DFT results

At the rev-vdW-DF2 level, AgZnInS₃ (Cm, monoclinic) shows an effective mass of electrons of 0.09 m₀. According to N12, EuNiGe₃ (I4mm, tetragonal) has a heat of formation of -0.62 eV/atom. At the DFT-HSE06 level, Ta₃Au (Pm3̄n, cubic) (on the lattice of Hf3Au) (remark: without LO-TO splitting) shows a highest Γ-point phonon frequency of 202 cm⁻¹. According to DFT-PBEsol, Sc₃Se₂S (Immm, orthorhombic) has an average DOS within approximately ±0.2 eV of the Fermi level of 0.524 states/eV per atom. At the N12 level, Ca₂AlVO₆ (Fm3̄m, cubic) shows a heat of formation of -2.77 eV/atom. At the DFT-HSE06 level, BaAuSi₂Ge (I4mm, tetragonal) shows a heat of formation of -0.37 eV/atom. According to DFT-PBEsol, HfTi2IrAu2Al3 (Amm2) has a heat of formation of -0.66 eV/atom. According to r2SCAN+D3(BJ), CrB-type NbB has an average DOS within approximately ±0.2 eV of the Fermi level of 0.223 states/eV per atom and an average vF of 6.285 10⁵ m/s.